Computed values

AlBr₃ on the Al-terminated (110) surface of D0₂₃ ZrAl₃; detailed balance with unit sticking on RPBE//rev-vdW-DF2 (remark: the same calculation in rev-vdW-DF2 missed its lab check on binding energies); common logarithm of the desorption rate coefficient k_des in s⁻¹ at 200 °C: 2.0; common logarithm of the desorption rate coefficient k_des in s⁻¹ at 300 °C: 4.5; common logarithm of the desorption rate coefficient k_des in s⁻¹ at 400 °C: 6.2